DFT results

Compound	System	Theory	Remark	Result
amorphous Hf84Lu16 oxynitride with 50% N	-	r2SCAN+rVV10	a learned potential made the glass	mean Born effective charge of hafnium 4.86 e; mean Born effective charge of lutetium 3.79 e; mean Born effective charge of nitrogen -3.35 e; mean Born effective charge of oxygen -2.74 e
amorphous B0.62Si0.38O1.69	-	r2SCAN+rVV10	a learned potential made the glass	gravimetric density 2.036 g/cm3; Young's modulus E 37.693 GPa; mean coordination of the cations 3.383; mean bond length 1.480 Å; E_form -2.700 eV atom⁻¹
amorphous ZrO2	Sr on Zr's site, mean over sites	r²SCAN	the same calculation in HSE06 failed its lab check; a learned potential made the glass	(1-/0) level relative to the valence band maximum 1.18 eV; (2-/1-) level relative to the valence band maximum 0.53 eV; (2-/0) level relative to the valence band maximum 0.85 eV
amorphous Al0.25Hf0.125O0.625	lithium at an interstitial site	HSE	this method failed its lab check; a learned potential made the glass; the carrier often lies away from the defect	standard deviation of the thermodynamic transition level ε(+1/0) with respect to the VBM, over sites 0.36 eV
amorphous HfO2	interstitial C, mean over sites	HSE	this method missed its lab check; a learned potential made the glass; only 1 of 6 sites gave a value	vertical charge transition level above the VBM, charge +4 to +3 5.11 eV; vertical transition level (+4 → +3), depth below the conduction band minimum 0.65 eV
amorphous Ta0.89Si0.11O2.445	-	r²SCAN	a learned potential made the glass	zero-frequency dielectric constant 16.590
amorphous Ge22S65Se13	-	r2SCAN+rVV10	a learned potential made the glass	constant-volume specific heat (harmonic approximation, 100 K) 0.280 kJ/(kg K); constant-volume specific heat (harmonic approximation, 150 K) 0.363 kJ/(kg K); constant-volume specific heat (harmonic approximation, 200 K) 0.415 kJ/(kg K); constant-volume specific heat (harmonic approximation, 250 K) 0.448 kJ/(kg K); constant-volume specific heat (harmonic approximation, 300 K) 0.470 kJ/(kg K); constant-volume specific heat (harmonic approximation, 400 K) 0.494 kJ/(kg K)
amorphous B0.53Ca0.2Si0.18Al0.09O1.49	-	r2SCAN+rVV10	a learned potential made the glass	gravimetric density 2.436 g/cm3; Young's modulus E 57.638 GPa; mean coordination of the cations 4.091; mean bond length 1.802 Å; E_form -2.859 eV atom⁻¹
amorphous Si0.51Li0.34Ge0.15O1.49	-	r2SCAN+rVV10	a learned potential made the glass	specific mass 2.73 g/cm3
amorphous Si0.64Zn0.14Ca0.11P0.11O1.805	-	r²SCAN	a learned potential made the glass	zero-frequency dielectric constant 5.647
amorphous Nb0.39Si0.37Ge0.24O2.195	-	r2SCAN+rVV10	a learned potential made the glass; the cells have voids	high-frequency dielectric constant ε_∞ 2.96; zero-frequency dielectric constant 8.31
amorphous In0.61Si0.2Mg0.19O1.505	-	r2SCAN+rVV10	a learned potential made the glass; this method failed its lab check; its conductivities tend to be low	thermal conductivity at 300 K from Allen-Feldman theory 0.705 W/mK; coefficient of thermal diffusivity at 300 K 0.294 mm²/s